Computed values

Q: What does PBEsol ΔSCF on r²SCAN+rVV10 geometries give for a surface Co atom (bonded to 9 Co, and to C and 2 Co of the adsorbate; 0.1 Å above the adsorbate-free surface's top heavy atom) beside the adsorbed product of the step CCTBA → CO* + C11H10Co2O5* (CCTBA dissociates at its Co-C bond) on bare Co(0001) (coverage 1.19 per nm²) (remark: its lab check passed, but had no case like this; the product may have lower forms; about the mean of a spin-split line)?
A: The XPS chemical shift of Co 2p3/2 from the substrate component is -0.07 eV.